With r2SCAN, we obtain for VOF [Pmn2₁] a largest atomic magnetic moment of 1.52 μ_B, a μ_0M of 0.72 T, an absolute spin polarisation at the Fermi level of 100 % and a lowest energy among non-FM spin configurations, referenced to FM of 4 meV per magnetic atom. With PBE, we obtain for TbBi2O4I [P4/mmm] a rigidity modulus of 35 GPa and a Young modulus of 89 GPa. With r2SCAN, we obtain for Ir₄NiCe [R3m] a formation energy from the elements of -0.17 eV/atom. With r2SCAN+rVV10, we obtain for Fe₂NBr [Pna2₁] a ρ of 5.16 g/cm^3, an energy above the convex hull of competing phases of 184 meV per atom and a cohesive energy per atom of 4.20 eV/atom. With r2SCAN, we obtain for Mn₃Na₄H₂S₆ [Cm] a mean atomic volume of 21.5 Å³/atom. Calculations on NiBaO₂ [Cmcm] (element: Ni) with PBEsol+U+V (U and V by linear response) yield an E_g (PBEsol+U+V) of 2.47 eV. With r2SCAN, we obtain for AlZrRh₂ [Fm3̄m] a formation energy from the elements of -1.03 eV/atom. With HSE06, we obtain for ordered K₀.₅Na₀.₅Si₄ [P2₁/c] a computed bandgap of 0.30 eV. With r2SCAN, we obtain for EuLaAs [I4/mmm] a computed bandgap of 0.00 eV. With HSE06+D3, we obtain for GaBiO₃ [Pc] a computed bandgap of 3.58 eV. Calculations on TlAgF6 [R-3] with r2SCAN yield a ρ of 6.13 g/cm^3, an energy above the convex hull of competing phases of 45 meV per atom and a cohesive energy per atom of 2.82 eV/atom. Calculations on PaGe₂Si [P4₂/mmc] with r2SCAN yield a magnetization M of 0.00 μB per atom.